Simulation summary

| Crystal | Space group | System | Theory | Remark | Result |
|---|---|---|---|---|---|
| P adatom on W(110) | - | - | transition-state theory on RPBE with r2SCAN+rVV10's prefactor | the same calculation in r2SCAN+rVV10 missed its lab check on barriers | single-path hopping rate in the most favourable direction at 25 °C 0.080 s⁻¹; single-path hopping rate in the most favourable direction at 100 °C 46 s⁻¹; single-path hopping rate in the most favourable direction at 250 °C 63000 s⁻¹; single-path hopping rate in the most favourable direction at 400 °C 3.5e+06 s⁻¹ |
| reaction RhCp(CO)2* → Rh(CO)2* + (Cp)* on Rh(111) precovered with 5.7 CO per nm² | - | 1.57 nm² cell | harmonic transition-state theory on optB88-vdW//rev-vdW-DF2 | the same calculation in rev-vdW-DF2 missed its lab check on clean surfaces' barriers; DFT didn't follow the whole path; may be too fast, as any rise to the separated fragments isn't counted | log10(kf/s⁻¹) at 200 °C 6.2; log10(kf/s⁻¹) at 300 °C 7.4; log10(kf/s⁻¹) at 400 °C 8.2; log10(reaction probability per collision from the gas) at 300 °C, site blocking by the layer ignored 0.0 |
| ZnSnO3 glass | - | reaction Zn-O + H2O → Zn-OH + H-O of one molecule with one Zn-O bond, at one 2.01 Å bond picked for a low transition state, with the attacked Zn bonded to 4 O, and the leaving O to 2 Sn and 1 Zn at angles of 98° and 132° to the bond | transition-state theory on r2SCAN+rVV10 | not checked against measurements; a learned potential made the glass; other bonds change too; may be several orders of magnitude too high; the search is unsure in glasses with a metal; includes a lasting rearrangement of the glass; no tunnelling or back reaction | base-10 logarithm of the per-bond reaction rate in s⁻¹ under equilibrium with the gas phase (p = 1 bar, T = 25 °C) 4.5 |
| cubic boron nitride | - | iron interstitial defect (Fe(i)), charge +1, 1 unpaired electron, no free-carrier scattering | HSE06 (partly with r2SCAN force constants) + T-matrix and Boltzmann transport | the same calculation in r2SCAN missed its lab check on dopants that give free carriers; the defect's scattering is probably a little low; leaves out scattering by the defect's spin or reorientation; rough, as it's largely extrapolated to long waves; from a small supercell, whose images affect the defect strongly; rough, as a distortion around the defect is nearly unstable | lattice thermal conductivity at 300 K for a defect concentration of 1 × 10²¹ cm⁻³ 50.4 W m-1 K-1 |
| [Zr(HPO4)(OH)(H2O)4]⁺(aq) | - | pentagonal bipyramidal, singlet, ligand bound by 2 phosphoryl O, protonated at phosphoryl O; ligand, in any protonation state: phosphate | ωB97M-V/SMD//B3LYP-D4 with 12 explicit outer waters | - | intrinsic atomic orbital charge summed over the explicit outer waters 0.42 e |
| a bilayer of SnSSe (Se-Sn-S from the bottom) on SnSe2 in AbC BaC stacking | - | sites lettered from the bottom, anions in capitals, strained to a common lattice | HSE06-D3(BJ) on r2SCAN+rVV10 geometries | not checked against measurements | out-of-plane potential difference (top minus bottom, in vacuum) -323.9 mV |
| otherwise H-covered Si(001)-2×1 | - | band of the symmetric Si-B stretch of BH2 bonded to two Si (one mode per cell) at the reacting site after the step B2H6(g) → BH3* + BH3(g) (at the two atoms of one dimer (bare Si and bare Si)), 2.4 nm² cell | DFT (PBEsol) | not checked against measurements; the product may have lower forms; rough, from few k-points | in-plane infrared intensity Ix + Iy per cell 0.0 km/mol |
| hydroxylated α-Al2O3(0001), with 15.3 bridging OH per nm² | - | Cl atom (in Cl2OV; bonded to V; accepting an H bond from O; Cl-V 2.24 Å) of the adsorbed product of the step O-H* + VOCl3 → O-VOCl2* + HCl, coverage 0.73 per nm² | HSE06 ΔSCF on r2SCAN+rVV10 geometries | not checked against measurements; the product may have lower forms | Cl 2p3/2 core-electron binding energy shift (ΔCEBE) relative to Cl bound to V in an isolated VOCl3 molecule -3.61 eV |
| gas-phase dissociation Pt(OH)(Me-amd) → Pt(Me-amd) + OH | - | Me-amd: N,N'-dimethylacetamidinato | B2GP-PLYP-D3(BJ)//ωB97X-D3(BJ) | not checked against measurements | bond dissociation energy D_0 4.27 eV |
| gaseous WO(OH)2F2 | - | - | ωB97X-D3(BJ) | - | electric dipole magnitude 3.15 D |
| non-crystalline In-Ga oxide of metal composition In:Ga = 1:5 | - | O atom (bonded to 1 In and 2 Ga at 1.82 to 2.13 Å), defect-free, quenched sample 5 | LAK on r2SCAN geometries | such values missed their lab check; a learned potential made the glass | electric quadrupole coupling constant C_Q of the O-17 nucleus 6.05 MHz |
| boron substituting for carbon with added hydrogen close to the interface of SiO2 with the (0001) and (000-1) faces of 4H-SiC | - | 1.3 Å into the 4H-SiC from interface 1, the Si face, (0001), of 4H-SiC against SiO2 | HISS | one site in one model; one charge is only metastable; includes a wider rearrangement of the stack; its depth differs with its charge; the same calculation in HSE06 missed its lab check | E(+2/+1) − EV in terms of the 4H-SiC valence band edge -1.20 eV |
| single Sn-for-Si substitution 2.1 Å under the terminating Sc plane of ScSi(010) | - | axes c < a < b | rev-vdW-DF2 | this method missed its lab check on pure metals | Sn-for-Si substitution energy vs. α-Sn(s) and Si(s) 0.90 eV |
| Cl-terminated (-111) surface of monoclinic HfO2 with 9.2 Cl atoms per nm² | - | reaction Hf(CNCH3)* + CNCH3(g) → Hf(CNCH3)2* at a top Hf atom (originally bonded to 4 O and 3 Cl), 1.31 nm² cell | HSE06-D3(BJ)//r2SCAN+rVV10 | not checked against measurements; a state may be metastable; includes the strain of a crowded layer; may include a rearrangement of the surface | reaction energy of the ligand's uptake -0.91 eV |
| the reaction SiH4* → SiH3* + H* on Mo(110) precovered with 1.7 acac per nm² | - | 1.75 nm² cell, acac: acetylacetonate | harmonic transition-state theory on optB88-vdW//rev-vdW-DF2 | the same calculation in rev-vdW-DF2 missed its lab check on clean surfaces' barriers; an adsorbed state may be short-lived; the search may have missed a lower arrangement of the layer; no saddle, as the path falls straight to the products | log10 kb (s⁻¹ per site, unit coverages) at 300 °C 6.8 |
| Ru(0001) slab with an ordered (2×2) overlayer of O adatoms in threefold hcp positions (¼ monolayer) | - | S atom (bonded to O and 2 Cl) of intact adsorbed SOCl2, coverage 0.99 per nm² | r2SCAN ΔSCF on r2SCAN+rVV10 geometries | not checked against measurements; at best metastable, as a reacted form is lower | S 2p3/2 CLS after adding the surface's pre-adsorption work function (ref. S bonded to O and 2 Cl in SOCl2 gas) -3.46 eV; initial-state part of the S 2p3/2 shift (relative to S bonded to O and 2 Cl in gaseous SOCl2, after adding the adsorbate-free surface's work function) 0.45 eV; final-state (screening) part of the S 2p3/2 shift (relative to S bonded to O and 2 Cl in gaseous SOCl2, after adding the adsorbate-free surface's work function) -3.91 eV |
| 4H-silicon carbide | P6_3mc, #186 | pair made of a phosphorus-for-silicon substitution and a gallium-for-silicon substitution (PSi–GaSi), in its lowest form at each charge | r2SCAN meta-GGA | not checked against measurements | relaxation volume of the defect with charge 0 1.6 Å3; strain derivative of the formation energy in charge state 0 under tensile biaxial strain in the (001) plane -41 meV/%; dE_f/dε for uniaxial stress ∥ [100] (ε > 0 in tension, q = 0, min. over orientations) -18 meV/%; strain sensitivity of the defect formation energy under [100] uniaxial tensile stress, signed maximum over orientations (q = 0) -15 meV/% |
| A-lanthanum oxide | - | pair made of a silicon-for-lanthanum substitution and a nitrogen-for-oxygen substitution (SiLa–NO), charge -1, spin 1/2, on the O site with 4 La at a mean 2.39 Å, about C1 symmetry, nucleus: La with 7 O at 2.32 to 2.79 Å, 3.86 Å from the atom with the most spin | DD-PBE0 on HSE06 geometries | this charge is never the stable one; the cell is far too small for this state; the isotropic part lacks core polarization | isotropic HFCC for lanthanum-139 22.5 MHz; anisotropic ¹³⁹La hyperfine coupling constant b (A∥ = a + 2b) -0.35 MHz |
| WSi2 | I4/mmm | dissolved Fe, rich limits set by the pure elements or spontaneous vacancies, ignoring other compounds | optB86b-vdW on r2SCAN geometries | the same calculation in r2SCAN missed its lab check; may not be converged with the cell's size; this route is in doubt | Q (V_W mechanism, equilibrium, W-rich, from the most stable site) 9.29 eV; Si-rich equilibrium activation enthalpy of diffusion via V_W, with its most stable site as the zero of energy 8.37 eV |
| amorphous In-Ga-Zn oxide (In:Ga:Zn = 5:1:6) | - | O atom (bonded to 2 In and 1 Zn at 1.98 to 2.06 Å), defect-free, quenched sample 5 | r2SCAN with semicore states | such values missed their lab check; a learned potential made the glass | electric quadrupole coupling constant C_Q of the O-17 nucleus 4.31 MHz |
| organosilicate glass (SiCOH) with one methyl group to three Si (modelled as Si30C10O55H30) | - | reaction Si-CH3 + H2S → Si-SH + CH4 of one molecule with one Si-CH3 bond, at one 1.84 Å bond picked for a low transition state, with the attacked Si bonded to 3 O and 1 C, and the leaving C to 3 H and 1 Si at angles of 109°, 111° and 112° to the bond | PBE0-D3(BJ) on r2SCAN+rVV10 geometries | the same calculation in r2SCAN+rVV10 missed its lab check on reaction energies; the glass is a bond-switching model | final-state energy relative to the free reactant molecule and pristine glass (by-product in the gas phase, negative if exoergic) -0.65 eV |
| clean C54 TiSi2(001) surface | - | surface Ti atom (bonded to 7 Si, and to Cl of the adsorbate; 0.1 Å above the adsorbate-free surface's top heavy atom) beside reacted AlMeCl2 (inserted into a surface bond), coverage 0.64 per nm² | r2SCAN ΔSCF on r2SCAN+rVV10 geometries | its lab check passed, but had no case like this; the thin slab distorts; the surface is metastable, as it has a lower form; other products may be lower | EB(Ti 2p3/2) − EB(substrate Ti 2p3/2) 0.67 eV; initial-state component of the Ti 2p3/2 binding energy shift with respect to the substrate line 1.03 eV; final-state (screening) contribution to the Ti 2p3/2 binding energy shift from the substrate line -0.36 eV |
| amorphous In-Ga-Zn-O (In:Ga:Zn = 1:3:2) | - | O atom (bonded to 2 Ga and 1 Zn; 3.01 Å from the defect) at an O vacancy holding one H (charge +1; as H on metal; the missing O was bonded to 1 Ga and 3 Zn; nearest metals Zn at 1.9 Å, Zn at 1.9 Å, Ga at 2.4 Å, Zn at 3.0 Å and Ga at 3.4 Å) | LAK on r2SCAN geometries | such values missed their lab check; a learned potential made the glass | electric quadrupole coupling constant C_Q of the O-17 nucleus 5.72 MHz |
| polar orthorhombic (Pca21) Hf0.5Zr0.5O2 with Ba on 3.12% of the cation sites and W on 3.12% of the cation sites | - | stress-free, one quasi-random Hf15Zr15BaWO64 cell, single domain, axis 1 the long one and 3 along the polarization as counted from fluorite | DFT (PBEsol) | not checked against measurements | elastic constant C44 81 GPa; elastic constant C55 77 GPa; elastic constant C66 114 GPa |
| second transition state in the aqueous oxidation of the Si-Ge bond of SiH(GeH3)2-GeH3 (a cluster model of SiGe) by H2O2 with F⁻ | - | 3 further explicit waters, etchant at 1 mol/L, its parts already together, multistep oxidation; at this point: Ge-O forms, Si-Ge breaks, O-O breaks and H transfer | ωB97M-V/SMD//B3LYP-D4 | - | Wiberg index of the scissile Si–Ge bond to the leaving group 0.70; intrinsic atomic orbital partial charge on the central silicon atom 0.53 e; charge of the departing Ge atom in the intrinsic atomic orbital basis 0.17 e |
| zinc-blende InP | F-43m | O on P's site next to S on P's site, charge +1, spin 1/2, about Cs symmetry, nucleus: In with 4 P at 2.55 to 2.58 Å, 7.05 Å from the atom with the most spin, mean of 2 alike | r2SCAN on HSE06 geometries | this charge is never the stable one; the isotropic part lacks core polarization; in a test radical the isotropic part was over 25% off the all-electron value | indium-115 isotropic HFC constant 72.5 MHz; axial hyperfine parameter b for indium-115 (with A∥ = a + 2b) 2.70 MHz |
| 3C-gallium phosphide | - | pair made of a gallium-site vacancy and a scandium-for-gallium substitution (VGa–ScGa), in the lowest form on its migration path | HSE06 hybrid DFT | a rival form or path lies close; not checked against measurements | relaxation volume (charge state -3, electron reservoir at the VBM) -1.3 Å3; defect relaxation volume in charge state -3 at EF = E_CBM 8.4 Å3 |
| gas-phase protonolysis CpNi(NO) + HCOOH → Ni(HCOO)(NO) + CpH | - | - | transition-state theory with Eckart tunneling on ωB97M-V//ωB97X-D3(BJ) | this method missed its lab check on rates; spin-contaminated; part of the path wasn't followed, so the barrier may be higher | log10 of the high-pressure-limit rate constant (cm³ molecule⁻¹ s⁻¹) at 100 °C -23.4; log10 of the high-pressure-limit rate constant (cm³ molecule⁻¹ s⁻¹) at 200 °C -21.3; log10 of the high-pressure-limit rate constant (cm³ molecule⁻¹ s⁻¹) at 300 °C -19.8; log10 of the high-pressure-limit rate constant (cm³ molecule⁻¹ s⁻¹) at 400 °C -18.8 |
| wurtzite-phase Al0.67Sc0.33N (0001) layer between two grounded Co (0001) contacts | - | 8 cation planes thick, ordered alloy with zigzag chains of the rarer cation, hcp Co strained to fit the film, abrupt single-domain model | RPBE on r2SCAN+rVV10 geometries | not checked against measurements; an electrode reconstructed | internal electric field along the film normal (positive along the polarization) 0.5 MV/cm |
| GeSe glass | - | reaction Ge-Se + CH3OH → Ge-OCH3 + H-Se of one molecule with one Ge-Se bond, mean over 3 typical bonds | r2SCAN+rVV10 | barely checked against measurements; a learned potential made the glass; probably about 0.2 eV too low, to judge by coupled cluster on molecules; many such bonds gave no path; at some sites a higher saddle may lie on the way | barrier to reaction from the molecule's energetically most favourable state beside the bond 2.20 eV |
| amorphous In-Ga-Zn-O (In:Ga:Zn = 3:2:1) | - | O atom (neighbours Ga at 1.88 Å (which has 4 O), Ga at 1.88 Å (4 O), Ga at 2.05 Å (5 O)), defect-free, quenched sample 3, 1 eV broadening, energy scale calibrated to ZnO's measured peak | r2SCAN with a full core hole | not checked against measurements; a learned potential made the glass | O K-edge absorption cross section at the 1st of 2 peaks 0.93 Mb; O K-edge absorption cross section at the 2nd of 2 peaks 0.98 Mb |
| the gas-phase dissociation Sc(iPr)Cl2 → ScCl2 + iPr | - | - | CCSD(T)//ωB97X-D3(BJ) | not checked against measurements | bond dissociation energy D_0 3.09 eV |